Simulation summary

When orthorhombic VW₂C₂N (space group Amm2) is calculated with PET-OMAD-S (machine-learned potential), the formation energy is -0.51 eV per atom.